Calculated properties

[CCSD(T)//ωB97X-D3(BJ)] gas-phase dissociative electron attachment e⁻ + AlHEt → AlEt + H⁻ (remark: not checked against measurements): thermochemical threshold energy at 0 K = 1.25 eV
[ωB97M-V//ωB97X-D3(BJ)] gaseous As(OH)3, name: trihydroxyarsine (remark: not checked against measurements): vertical ionization energy = 10.70 eV, adiabatic ionization energy = 9.80 eV, adiabatic electron affinity (the anion is in loosely held pieces) = 0.31 eV, anion vertical detachment energy (the anion is in loosely held pieces) = 1.54 eV